- Cu2Fe3CrO8(110) surface [P2221]: DFT-r2SCAN surface energy 1.23 J/m²
- Be(SCN)2 [P-4m2]: DFT-HSE06 calculated band gap 2.38 eV
- V4AlC4 [I4/m]: DFT-PBEsol shear modulus 150 GPa, Young's modulus 374 GPa
- Ti2CrCoAs2(110) surface [P21/m]: r2SCAN+rVV10 surface energy 2.01 J/m²
- K3Mg3Mn2Zn7P9 [Cm]: DFT-r2SCAN bulk modulus 52 GPa
- Cr7Ge [P4/nmm]: DFT-r2SCAN density 6.93 g/cm³, energy above competing phases 18 meV/atom, cohesive energy 3.52 eV/atom, states at Fermi level 0.31 per eV per atom
- Ba4La2HfTi5H6O12 [P-3m1]: DFT-r2SCAN energy of formation -2.49 eV per atom
- Sc2MoO6 [P321]: DFT-r2SCAN calculated least direct gap 2.81 eV
- SrBC2 [C2/m]: r2SCAN+rVV10 density 3.72 g/cm³, energy above competing phases 40 meV/atom, cohesive energy 6.18 eV/atom
- CoSiO4 [I-4]: DFT-r2SCAN volume 17.1 Å³ per atom
- LiLa3HfTiO9 [Pc]: DFT-r2SCAN shear modulus 66 GPa, Young's modulus 167 GPa
- Ba2NiAlN3 [P21/c]: DFT-r2SCAN net moment 0.00 μB per atom